DFT results

Hf2ZrTiO8 (Pm), neutral Ti interstitial, 24-atom cell, from the pure elements
functional: RPBE
remark: doubtful: it includes the strain energy of another functional's geometry
ΔE_f: 3.6 eV

Mg₂CdHg₂S₂Te₃ (Cm), (010) facet, 6.5 Å film
functional: PBE
IP: 5.5 eV

VAlO₃ (R3̄), (0001) facet, 18.2 Å film
functional: PBE
remark: doubtful: it includes the strain energy of another functional's geometry
surface formation energy: 1.6 J/m^2

AgBiPCl (R3m), 2D sheet, 2 layers
functional: PBEsol+D3
cleavage energy E_cl: 1.4 J/m^2